a-InGaZnO4 at a low density of 5.24 g/cm³, In atom (bonded to 4 O; 1.81 Å from the defect) at an O vacancy (charge +2; the missing O was bonded to 1 In, 1 Ga and 1 Zn; nearest metals In at 1.8 Å, Zn at 2.1 Å, Ga at 2.5 Å, Zn at 2.8 Å and Zn at 3.1 Å) / LAK on r2SCAN geometries (remark: such values missed their lab check, which had only other elements; a learned potential made the glass; includes a lasting rearrangement of the glass) / C_Q(¹¹⁵In): -145 MHz
acetic acid adsorbed on a free monolayer of MoS2, adsorbed as the whole molecule, 0.72 per square nanometre / r2SCAN+rVV10 (remark: not checked against measurements) / binding energy to the surface (negative if bound): -0.31 eV
polar orthorhombic (Pca21) ZrO2 with Sr on 3.12% of the cation sites and compensating vacancies on 1.56% of the O sites, coherent with the (111) plane of the polar phase at -2% biaxial strain, in its own most stable orientation, one SQS supercell (Zr31SrO63) / PBEsol (remark: not checked against measurements) / energy relative to the polar orthorhombic Pca2_1 film: 0.0 meV per formula unit
vapor-phase conversion of Zn(CH3)2 and BH3 into ZnH(CH3) and BH2CH3 by exchange of ligands / PBE0-D3(BJ)//ωB97X-D3(BJ) (remark: not checked against measurements) / ΔrH(298 K): -31.6 kJ/mol
the gas-phase dissociation AsMe2(SMe) → AsMe(SMe) + CH3 / r2SCAN-D4//ωB97X-D3(BJ) (remark: not checked against measurements) / bond dissociation energy at 0 K: 2.31 eV
gaseous MoCl3Br2, name: dibromotrichloromolybdenum / ωB97M-V//ωB97X-D3(BJ) (remark: a ground state's spin is unsure) / energy change of the cation on relaxation from the neutral geometry: -0.10 eV
an adlayer of N(CH3)2 on Si-terminated TiSi(210) (axes b < c < a), 0.97 nm² cell / optB88-vdW//rev-vdW-DF2 (remark: not checked against measurements; the surface itself rearranges; a forced packing, past saturation) / coverage-dependent average formation energy per adsorbate, θ = 7.2 nm⁻², relative to CH4, NH3 and H2 in the gas phase: 2.21 eV
a-Al2O3 slab with 7.2 surface OH per nm², reaction O-[C3H9Si]* + Mo(NtBu)2(NMe2)2 → O-Mo(NtBu)2(NMe2)* + [C3H9Si]NMe2 (Mo(NtBu)2(NMe2)2 = bis(tert-butylimido)bis(dimethylamido)molybdenum) at a full inhibitor layer of (dimethylamino)trimethylsilane (bound by SiMe3(NMe2) + H* → SiC3H9* + C2H7N; 2.7 per nm²), less one molecule per cell,, slab cell with a surface area of 1.11 nm² / r2SCAN+rVV10 (remark: not checked against measurements; crowded by its periodic images; one patch of a glass that a learned potential made; the slab has a lower form) / transition-state energy relative to the adsorbed state: 1.66 eV
gallium zinc oxide (amorphous, 1 Ga per 2 Zn), Ga atom (bonded to 4 O at 1.81 to 1.94 Å), pristine structure from quench run 1 / r2SCAN (remark: such values missed their lab check; a learned potential made the glass) / ⁷¹Ga quadrupolar coupling constant C_Q: -19.2 MHz / quadrupole asymmetry parameter η: 0.85
gas-phase abstraction Ru(C2H5)Cp(CO)2 + CH3 → Ru(CH3CH)Cp(CO)2 + CH4 / transition-state theory with Eckart tunneling on PBE0-D3(BJ)//ωB97X-D3(BJ) (remark: not checked against measurements) / log10 rate constant (cm3 molecule-1 s-1, 100 °C, high-P limit): -15.7 / log10 rate constant (cm3 molecule-1 s-1, 200 °C, high-P limit): -15.2 / log10 rate constant (cm3 molecule-1 s-1, 300 °C, high-P limit): -14.9 / log10 rate constant (cm3 molecule-1 s-1, 400 °C, high-P limit): -14.6
O vacancy with added N near the amorphous SiO2/amorphous InGaZnO4 interface, 0.7 Å from interface 2 on the amorphous InGaZnO4 side / HISS (remark: one site in one model; not checked against measurements) / binding energy Eb referenced to an isolated N atom, positive for a bound state, with the defect charge unchanged at +1: 3.87 eV / binding energy Eb referenced to an isolated N atom, positive for a bound state, with the defect charge unchanged at 0: 5.14 eV
gas-phase reaction GeF4 + H2S → GeF3(SH) + HF / transition-state theory on ωB97M(2)//PBE0-D3(BJ) (remark: not checked against measurements; the barrier from the reactants' complex may be much higher) / log10(k′/s⁻¹), with k′ the pseudo-first-order rate constant at 100 Pa co-reactant and 200 °C: -7.2 / log10(k′/s⁻¹), with k′ the pseudo-first-order rate constant at 100 Pa co-reactant and 300 °C: -5.4 / log10(k′/s⁻¹), with k′ the pseudo-first-order rate constant at 100 Pa co-reactant and 400 °C: -4.1
SiICH2CHCH2 dissociation into CH2CHCH2 and SiI on the Si-terminated (011) surface of IrSi (lattice axes b < a < c) / harmonic transition-state theory on r2SCAN+rVV10//rev-vdW-DF2 (remark: the same calculation in rev-vdW-DF2 missed its lab check on barriers; an adsorbate has partly split) / log10(k_rev/s⁻¹) at 300 °C, per site at unit coverages: 5.4
free-standing Hf0.5Zr0.5O2 slab (parent phase: tetragonal P42/nmc, orientation: (112), cation layers: 8), indexing cell: 3.6 × 3.6 × 5.2 Å, cation order: alternating Hf/Zr planes, H2O coverage: 1 per 37 Å² cell on each face / r2SCAN+rVV10 (remark: this method missed its lab check; it may have no barrier to the lower form; rough, as the bare film leaves this phase; only metastable) / average adsorption energy E_ads per H2O molecule, referenced to the clean slab (negative if favourable): -2.005 eV
one Ar atom on free-standing monolayer h-BN with a triangular nine-atom hole (six B and three N) whose 9 rim atoms each carry one H, in its physisorption well / r2SCAN+rVV10 / total spin magnetic moment: 0.00 μ_B
indium zinc oxide (amorphous, 2 In per 1 Zn), In atom (bonded to 4 O; 3.27 Å from the defect) at an O vacancy (charge +2; the missing O was bonded to 3 In; nearest metals In at 2.2 Å, In at 2.4 Å, In at 2.6 Å, In at 3.2 Å and Zn at 3.3 Å) / r2SCAN (remark: such values missed their lab check, which had only other elements; a learned potential made the glass) / C_Q(¹¹⁵In): -237 MHz / quadrupole asymmetry parameter η: 0.12
gaseous YCl3(AsH3), name: (arsine)trichloroyttrium / ωB97M-V without VV10//ωB97X-D3(BJ) (remark: not checked against measurements) / electronic contribution to the mean static polarizability: 16.7 Å³
AlCl on Mo(110) / rev-vdW-DF2 (remark: this method missed its lab check on binding energies; some starts fell apart, so it may be short-lived) / harmonic Gibbs free energy of adsorption at 10 Pa and 200 °C: -1.55 eV / harmonic Gibbs free energy of adsorption at 10 Pa and 300 °C: -1.32 eV / harmonic Gibbs free energy of adsorption at 10 Pa and 400 °C: -1.09 eV
F⁻ production by DEA to gas-phase MoF5(OH) with MoF4(OH) as the neutral fragment / PBE0-D3(BJ)//ωB97X-D3(BJ) (remark: not checked against measurements) / minimum energy thermochemically required for the reaction at 0 K: 0.17 eV
SiHN(C(CH3)(NCH3))(CH3)* → Me-amd* + SiH* on the Si-terminated CoSi2(111) surface, Me-amd: N,N'-dimethylacetamidinate / r2SCAN+rVV10//rev-vdW-DF2 (remark: not checked against measurements) / reaction energy for separately adsorbed reactants and products: -0.24 eV
aqueous cleavage of the Si-N bond of Si(NHSiH3)3-NH2 (a cluster model of silicon nitride) by water (helped by acetic acid), microsolvated by 3 extra waters, 1 mol/L etchant, associative route, not the most favorable path found / LC-ωPBE-D3(BJ)/SMD//B3LYP-D4 (remark: this method missed its lab check; ωB97M-V's Si-N barriers are far below those from measured etch rates) / Δ‡G at 25 °C (greatest increase from the reactants or any preceding local minimum): 40.6 kJ/mol
the aqueous cleavage of the Si-O bond of Si(OH)F2-OSiH3 (a cluster model of SiO2) by HF2⁻, 1 further explicit water, etchant at 1 mol/L, associative path / ωB97M-V/SMD//B3LYP-D4 (remark: this method missed its lab check; with so few waters the separated reactants lie too high, so the etchant seems too reactive) / Δ‡G at 25 °C (greatest increase from the reactants or any preceding local minimum): 39.8 kJ/mol / log10(k_Eyring/s⁻¹) per bond at 25 °C with 1 mol/L etchant: 5.8 / log k2 (Eyring, per bond, k2 in M⁻¹ s⁻¹, 25 °C, infinite dilution): 7.6
amorphous oxide with a metal composition of In:Ga:Zn = 4:1:1, In atom (bonded to 5 O; 3.23 Å from the defect) at interstitial H (charge -1; as H on metal; nearest metals In at 1.8 Å, In at 2.1 Å, Zn at 2.2 Å, Zn at 2.8 Å and Ga at 3.0 Å) / r2SCAN (remark: not checked against measurements; a learned potential made the glass; the structure isn't a minimum in HSE06; usually not the lowest form at this charge; without the cell's charged background, about 0.2 eV higher per unit of positive charge; with the core hole its sign may differ) / initial-state In 1s binding energy relative to the average for indium in the defect-free film: 0.12 eV / initial-state In 1s core-level binding energy shift relative to the same atom in the defect-free structure: -0.01 eV
H_i in a-In-Ga-Zn-O (In:Ga:Zn = 4:2:3), q = -1, H–Ga = 1.60 Å, H–Zn = 1.96 Å, nearest O at 2.34 Å from H / r2SCAN (remark: a learned potential made the glass; this method's wavenumbers just missed their lab check) / wavenumber of the stiffest harmonic H mode: 1712 1/cm / Bader charge of H: -0.41 e
V_Se vacancy in freestanding 1L-WSe2 (2H phase) at biaxial strain ε = +4% (tensile) / rev-vdW-DF2 (remark: such values missed their lab check) / (0/-1) charge transition level above the VBM: 1.33 eV / (0/-1) charge transition level below the CBM: -0.24 eV / position of the 0/-1 defect transition level relative to E_vac: -4.09 eV
ion-pair process e⁻ + GeF4(PH3) → [GeF4]⁻ + [PH3]⁺ + e⁻ (gas phase) / B2GP-PLYP-D3(BJ)//ωB97X-D3(BJ) (remark: not checked against measurements) / minimum energy thermochemically required for the reaction at 0 K: 8.41 eV
the gas-phase dissociation TiCl4 → TiCl3 + Cl / r2SCAN-D4//ωB97X-D3(BJ) (remark: not checked against measurements) / bond dissociation energy at 0 K: 4.15 eV
NH2/NH-terminated amorphous Si3N4 (4.3 NH2/nm², 4.3 NH/nm²), reaction RuO4 → RuO4* (in which the surface's Si-N bond parts) at a full inhibitor layer of hexafluoroacetylacetone (enol) (bound by Hhfac + NH2* → C5HO2F6* + NH3; 1.7 per nm²), less one molecule per cell,, 1.16 nm² supercell, gas pressure 10 Pa / transition-state theory on r2SCAN+rVV10 (remark: not checked against measurements; a structure isn't fully relaxed; from a constrained structure, not a true saddle; its edge-sharing tetrahedra may be unusually reactive; one patch of a glass that a learned potential made; the slab has a lower form; with estimated vibrations) / base-10 logarithm of the Arrhenius A factor for reaction from the adsorbed precursor state in s⁻¹ at 250 °C: 12.3 / log10 of the surface reaction rate constant relative to the adsorbed state, k in s⁻¹, T = 250 °C: -19.1
beta-Ga2O3, V_Ga–F_O pair, charge -1, spin 1/2, on the Ga site with 4 O at a mean 1.84 Å and the O site with 3 Ga at a mean 1.91 Å, about Cs symmetry, nucleus: O with 4 Ga at 1.88 to 2.10 Å, 2.73 Å from the atom with the most spin, mean of 2 alike / HSE06 / smallest-magnitude principal value of the ¹⁷O hyperfine tensor: 0.10 MHz / intermediate-magnitude principal value of the ¹⁷O hyperfine tensor: 0.22 MHz / principal component of A(¹⁷O) with the largest absolute value: -14.0 MHz / core spin-polarisation contribution to A_iso(¹⁷O): 3.66 MHz
dissociative electron ionisation of an isolated RuCl2Br molecule into RuClBr⁺, atomic chlorine and 2 outgoing electrons / B2GP-PLYP-D3(BJ)//ωB97X-D3(BJ) (remark: not checked against measurements) / minimum energy thermochemically required for the reaction at 0 K: 11.95 eV
B1 MgO, H_i–V_Mg pair, charge -1, C4v symmetry, local vibrational mode: the 2nd highest of 2, a bend or wag of H across its bond to O, 2-fold degenerate / PBEsol at r2SCAN's lattice / harmonic vibrational frequency: 809 1/cm
amorphous oxide with a metal composition of In:Ga:Zn = 1:2:1, Ga atom (bonded to 4 O; 2.61 Å from the defect) at interstitial H (charge -1; as a hydroxyl; nearest metals Ga at 2.5 Å, Ga at 2.6 Å, Ga at 2.6 Å, In at 2.7 Å and Ga at 3.4 Å) / r2SCAN (remark: such values missed their lab check; a learned potential made the glass; metals trap two of the electrons, and in HSE06 such forms are almost never as stable as charge +1; includes a lasting rearrangement of the glass) / ⁷¹Ga quadrupolar coupling constant C_Q: 20.6 MHz / quadrupole asymmetry parameter η: 0.65